Task: estimate the rev-vdW-DF2 result for CH3CH2CH2* → CH3CHCH2* + H* on N/Ti-terminated TiN(100) (remark: this method missed its lab check).
Answer: activation energy from the adsorbed reactant 1.07 eV

Q: What does B3LYP-D4/C-PCM with no outer waters give for aqueous [Sc(C2H5NO2)(OH)(H2O)4]²⁺ (pentagonal bipyramidal, singlet, ligand bound by 2 carboxyl O, protonated at amine N; ligand, in any protonation state: glycinate)?
A: The shortest scandium–carboxyl oxygen bond length is 2.259 Å, the longest Sc–O coordination bond length to a carboxyl donor atom is 2.274 Å, the length of the Sc–O(H) bond is 1.926 Å, the shortest Sc–OH2 bond length is 2.213 Å and the greatest scandium–oxygen bond length to an aqua ligand is 2.248 Å.

Q: What does RPBE give for a single W adatom on W(110) with Pt in a quarter of its top layer (remark: the same calculation in r2SCAN+rVV10 missed its lab check on metal adatoms; the added element's arrangement is assumed)?
A: The energy of adsorption from the free atom (negative for stable adsorption) is -6.521 eV.

Q: What does transition-state theory on HSE06-D3(BJ)//r²SCAN+rVV10 give for the reaction O-H* + HfCl4 → O-HfCl3* + HCl at a full inhibitor layer of butylphosphonic acid (bound by BuPO3H2 + OH* → PC4H10O3* + H2O; 3.4 per nm²) on a-TiO2 with an OH site density of 4.1 sites/nm² (lateral cell area 1.46 nm², under 10 Pa of gas) (remark: not checked against measurements; a surface atom is drawn up, over an unknown barrier; from a constrained structure, not a true saddle; one patch of a glass that a learned potential made; with estimated vibrations)?
A: The log10 of the rate constant from the adsorbed state in s⁻¹ at 250 °C is -19.1.

Q: What does r²SCAN-D4//ωB97X-D3(BJ) give for the reaction AlH(CH3)2(g) + SiH3N(CH3)2(g) → AlH(N(CH3)2)(CH3)(g) + SiH3CH3(g) (remark: not checked against measurements)?
A: The reaction enthalpy ΔHr (298 K) is -54.0 kJ/mol.

Q: What does binary-encounter-Bethe (BEB) theory on Hartree-Fock orbitals with an ωB97M-V threshold give for gaseous SiMe2(iBu) (name: isobutyldimethylsilicon) (remark: not checked against measurements)?
A: The total electron ionization cross section at 50 eV is 19.2 Å², the total electron ionization cross section at 70 eV is 20.1 Å², the total electron ionization cross section at 100 eV is 19.3 Å², the total electron ionization cross section at 200 eV is 15.0 Å², the total electron ionization cross section at 500 eV is 8.67 Å² and the total electron ionization cross section at 1000 eV is 5.22 Å².

Q: What does r2SCAN give for a Ga atom (neighbours O at 1.86, 1.92, 1.94 and 1.96 Å; H at 1.65 Å; nearest metal Zn at 2.81 Å; 1.65 Å from the defect) at interstitial H (charge -1; as H on metal; nearest metals Ga at 1.7 Å, Zn at 1.7 Å, Zn at 2.8 Å, Ga at 3.1 Å and Zn at 3.2 Å) in amorphous InGaZnO4 (remark: such values missed their lab check; a learned potential made the glass; usually not the lowest form at this charge)?
A: The ⁷¹Ga quadrupole coupling C_Q (eQV_zz/h) is 6.5 MHz and the asymmetry ηQ of the quadrupole coupling tensor is 0.43.

Q: What does CCSD(T)//ωB97X-D3(BJ) give for gaseous CH2FCN (name: fluoroacetonitrile) (remark: not checked against measurements)?
A: The adiabatic EA (large bond elongation in the anion) is -0.06 eV and the VDE (anion optimizes to a highly stretched structure) is 2.68 eV.

Task: estimate the r²SCAN on r²SCAN+rVV10 geometries result for a C atom (bonded to 3 H and C; C-C 1.50 Å) of intact adsorbed acetylacetone (enol) on clean C54-TiSi2(001) (coverage 0.64 × 10¹⁴ cm⁻²) (remark: the thin slab distorts; the surface is metastable, as it has a lower form).
Answer: Bader charge on C in the ground state 0.01 e

Task: estimate the B2GP-PLYP-D3(BJ)//ωB97X-D3(BJ) result for the gas-phase ion-pair formation e⁻ + Ta(NtBu)F3 → Ta(NtBu)F2⁺ + F⁻ + e⁻ (remark: not checked against measurements).
Answer: Eth (thermochemical, 0 K) 10.89 eV

Task: estimate the RPBE//rev-vdW-DF2 result for Ni(dmap)2 adsorbed on Ni/Si-terminated NiSi(111) (dmap: 1-dimethylamino-2-propoxide) (remark: the same calculation in rev-vdW-DF2 missed its lab check; some starts fell apart, so it may be short-lived).
Answer: chemisorption or physisorption energy (negative if bound) -0.40 eV and reaction energy of formation from solid nickel and the gases CH4, H2O, NH3 and H2 12.18 eV

Task: estimate the ωB97M(2)//PBE0-D3(BJ) result for the gas-phase reaction WF6 → WF5 + F.
Answer: bond dissociation enthalpy (BDE) at 298 K 490.4 kJ/mol